Simulation summary

formula & space group & functional & remark & result & lab value \\
\hline
Rh2Pt6Zn & P42/mnm & DFT-r2SCAN & - & Fermi-level density of states 1.02 per eV per atom & - \\
AuAsF6 & C2/c & DFT-r2SCAN & elastically unstable & C11 24.4 GPa; C12 8.8 GPa; C13 14.1 GPa; C22 17.4 GPa; C23 9.0 GPa; C33 24.3 GPa & - \\
K6FeBr8 & I4/mmm & r2SCAN+U+rVV10 & - & spin splitting between the valence band edges 0.39 eV; absolute difference between majority- and minority-spin CBM energies 0.60 eV & - \\
Na5VCl8 & Cmmm & DFT-HSE06 & - & largest sphere-integrated V moment magnitude 1.77 μ_B & - \\
Na4CaGe2Se6 & C2 & r2SCAN+rVV10 shifted to the HSE06 gap & - & refractive index along a* (λ = 589 nm) 2.39; nc(589 nm) 2.47; refractive index along the b axis at 589 nm 2.49 & - \\
Sr3AlSb3 & Pnma & DFT-HSE06 & - & calculated band-gap energy 0.75 eV & Sr3AlSb3 (Cmce): band gap 0.7 eV \\
Y4NiAl3 & P4/mmm & DFT-r2SCAN & - & Fermi-level density of states 0.35 per eV per atom & - \\
NbPd5P & P4/mmm & DFT-r2SCAN & - & mean atoms-in-molecules (AIM) basin volume for Nb 13.1 Å^3; mean atoms-in-molecules (AIM) basin volume for Pd 16.1 Å^3; mean atoms-in-molecules (AIM) basin volume for P 13.2 Å^3 & - \\